DFT results

Zr(10-10) [P63/mmc]/CaSO4(001) [Cmcm] stack | r2SCAN+rVV10 with HSE06 band edges (remark: this method failed a lab check: a barrier's change between two metals on one substrate) | electron Schottky barrier 2.48 eV | hole Schottky barrier 5.74 eV
AlSc4N3 (P63/mmc), wavelength: 450, thickness: 10 | r2SCAN | minimum plasma energy over polarizations 1.00 eV | plasma frequency anisotropy ωp,mid/ωp,max along the principal axes 1 | power reflection coefficient at 450 nm 29 % | quasi-static Q_LSPR (−ε1/ε2) at 450 nm 0.00 | CIELAB L* 63 | a* value 4
TiN(001)/LiF(001) (rock salt structure) | r2SCAN+rVV10 (remark: this method failed a lab check: a work of adhesion's change between two substrates) | ideal work of separation (W_sep) 0.440 J/m2 | work of adhesion Wad (at most 2γ_metal) 0.443 J/m2 | θc 139 °
TlLi2 (Cmcm) | r2SCAN | compression modulus 28 GPa
TaO2(100) [P42/mnm]/Cu2CdSnTe4(101) [I-42m] stack | r2SCAN+rVV10 with HSE06 band edges (remark: this method failed a lab check: a barrier's change between two metals on one substrate) | electron Schottky barrier 0.0437 eV | hole Schottky barrier 0.469 eV
MgBe2N2(0001) [P-3m1] grown on Sb2Te2Se(0001) [R-3m] | r2SCAN+rVV10 | separation work 0.352 J/m2 | shortest interfacial contact distance 3.01 Å | dipole potential step across the interface -0.265 eV
Fm-3m Ag(100) on C2/c Ba2ZnO3(001) | r2SCAN+rVV10 | shortest interfacial contact distance 2.43 Å | dipole potential step across the interface 1.78 eV
Au(111)/Sr-terminated SrHfO3(010) (orthorhombic perovskite structure) | r2SCAN+rVV10 with HSE06 band edges | electron Schottky barrier 3.78 eV
ThSe(100) [Fm-3m] grown on InGaO3(11-20) [P63/mmc] | r2SCAN+rVV10 | shortest interfacial contact distance 2.21 Å | dipole potential step across the interface -0.849 eV
Ni3Sn4(100) [C2/m]/SiO2(10-10) [P3221] stack | r2SCAN+rVV10 with HSE06 band edges (remark: this method failed a lab check: a barrier's change between two metals on one substrate) | electron Schottky barrier 3.96 eV | hole Schottky barrier 3.90 eV
Zn4Se3S (P-43m) | HSE06 | calculated electronic band gap 2.59 eV
NbSe3(10-1) [P21/m]/RbYS2(0001) [R-3m] stack | r2SCAN+rVV10 with HSE06 band edges (remark: this method failed a lab check: a barrier's change between two metals on one substrate) | electron Schottky barrier 2.91 eV | hole Schottky barrier 0.309 eV
La on amorphous SiO2 | r2SCAN (remark: a learned potential made the glass) | effective workfunction Φ_eff 3.22 eV | vacuum work function of the separated metal slab 2.75 eV
Na(110) [Im-3m] grown on Ti3AlN(110) [Pm-3m], lattice match 4 | r2SCAN+rVV10 | separation work 1.22 J/m2 | shortest interfacial contact distance 2.54 Å | work function difference (Na minus Ti3AlN) 0.0120 eV
Fm-3m Au(100) on Ia-3 AgSbF6(100), fit 3 | r2SCAN+rVV10 (remark: this method failed a lab check: work of separation) | separation work 0.946 J/m2
V(111) [Im-3m]/SrMg2N2(0001) [P-3m1] stack | r2SCAN+rVV10 with HSE06 band edges (remark: this method failed a lab check: a barrier's change between two metals on one substrate) | electron Schottky barrier 0.857 eV | hole Schottky barrier 2.09 eV